Computed values

Task: estimate the r2SCAN+rVV10 result for tetragonal AgMgCdAlS4 (I-4).
Answer: density 3.72 g/cm³, energy above competing phases 20 meV/atom and cohesive energy 3.85 eV/atom

Task: estimate the DFT (r2SCAN) result for monoclinic CuSc2Ti8N8 (copper scandium titanium nitride) (C2).
Answer: theoretical band gap 0.00 eV

Q: What does DFT (r2SCAN) give for cubic V-Ir compound VIr3 (Pm-3m)?
A: The energy of formation is -0.54 eV/atom.

Q: What does DFT (r2SCAN) give for the (150) surface plane of orthorhombic titanium(III) oxide (Ti2O3) (Immm)?
A: The work function is 2.83 eV.
Experimentally, Ti2O3 (R-3c) has a work function of 3.9 eV (single crystal, (10-12) face, UHV cleaved).

Q: What does DFT (r2SCAN) give for the (110) surface plane of orthorhombic Tm-Pd-Ga compound Tm3Pd3Ga8 (Immm)?
A: The work function is 3.67 eV.

Q: What does DFT (r2SCAN) give for FeTiTe (F-43m)?
A: The energy of formation is -0.41 eV/atom.

Task: estimate the DFT (r2SCAN) result for La16CuIr7O48 (P-1).
Answer: density 6.96 g/cm³, energy above competing phases 31 meV/atom and cohesive energy 5.94 eV/atom

Task: estimate the DFT (r2SCAN) result for orthorhombic Sr3GeSe (Pnma).
Answer: net moment 0.00 μB/atom

Task: estimate the r2SCAN+U+rVV10 result for the (12-30) surface plane of hexagonal copper metasilicate (CuSiO3) (P63/m) (remark: perhaps lowered by a distortion).
Answer: surface energy 0.21 J/m2

Task: estimate the r2SCAN+rVV10 result for rhombohedral HoZnPO (R-3m).
Answer: bulk modulus 116 GPa

Q: What does hybrid DFT (HSE06) give for rhombohedral Ba5MgSc2W2O15 (R-3m)?
A: The volume is 13.7 Å³/atom.

Task: estimate the BEEF-vdW, on RPBE's structures result for the (0001) surface plane of rhombohedral RbTa8C4Se8 (R3m).
Answer: adsorption energy of O by BEEF-vdW 2.12 eV

Q: What does r2SCAN+U+rVV10 give for trigonal PbNi2Re2TeO14 (P3)?
A: The lead of parallel spins over the best other order is -2 meV per magnetic atom.

Q: What does r2SCAN+rVV10 give for KNaNb2Te4 (P21/m)?
A: The net moment is 0.00 μB/atom.

Task: estimate the r2SCAN+rVV10, with faces that a learned potential relaxed and DFT didn't result for tetragonal CaN4 (calcium nitride) (I41/amd) (face: (0 0 1)).
Answer: formation energy of a 5 nm particle, from slabs that a learned potential relaxed and DFT didn't -0.333 eV per atom

Task: estimate the DFT (r2SCAN) result for the (001) surface plane of tetragonal NiCu2AgAuAl2 (P4/nmm) (slab: large).
Answer: adsorption energy of O by r2SCAN 1.64 eV

Task: estimate the DFT (r2SCAN) result for the (011) surface plane of orthorhombic LiMg2AlO4 (lithium magnesium aluminum oxide) (Pmc21) (remark: may be polar).
Answer: surface energy 1.79 J/m2

Q: What does DFT (r2SCAN) give for monoclinic FeRuSi2 (iron ruthenium silicide) (P21)?
A: The volume is 12.3 Å³/atom.

Task: estimate the DFT (r2SCAN) result for trigonal ZnBeSe2 (zinc beryllium selenide) (P3m1).
Answer: bulk modulus 71 GPa

Q: What does DFT (r2SCAN) give for orthorhombic Ca8Au3Si12 (calcium gold silicide) (Amm2)?
A: The volume is 21.8 Å³/atom.

Q: What does r2SCAN+rVV10, against HSE06's band edges give for the H interstitial in hexagonal beryllium telluride (BeTe) (P63mc)?
A: The defect's deepest level, from the nearer band edge is 0.73 eV, the defect's donor level, below the conduction-band bottom is 2.14 eV, the defect's acceptor level, above the valence-band top is 0.73 eV and the formation energy of interstitial H⁺ at the valence-band top is 1.66 eV.

Task: estimate the DFT (r2SCAN) result for NaWO3 (Pnma).
Answer: density 7.38 g/cm³, energy above competing phases 0 meV/atom, cohesive energy 5.81 eV/atom and states at Fermi level 0.21 per eV per atom

Q: What does DFT (r2SCAN) give for cubic Co10GeB3 (Fm-3m)?
A: The net moment is 0.84 μB/atom.

Q: What does r2SCAN+rVV10 give for monoclinic EuAg16Hg7Ge8Te16Se16 (P2) (remark: the magnetic order is undecided)?
A: The net moment is 0.11 μB/atom.